First-principles data

| compound | symmetry | system | functional | computed band gap [eV] |
|---|---|---|---|---|
| ordered AlP₀.₅Sb₀.₅ | R3m, no. 160 | 2 GPa | DFT-HSE06 | 1.04 |
| RuCu₂ | I4/mmm, no. 139 | - | DFT-HSE06 | 0.00 |
| Ag2FeVS4 | Amm2 | on the lattice of Ag2FeSnS4 | rev-vdW-DF2 | 0.00 |
| Mg₂Pd₃Sn₂ | R3m, no. 160 | - | OFR2 | 0.00 |
| MgScCu₂ | P6₃/mmc, no. 194 | - | DFT-r2SCAN | 0.00 |
| Hf3Ti3Mo2Ga4 | C2/m | - | BEEF-vdW | 0.00 |
| Zr₂BiAsSe₂ | Cm, no. 8 | - | DFT-HSE06 | 0.22 |
| WRu₃ | Pm3̄m, no. 221 | - | HSE03 | 0.00 |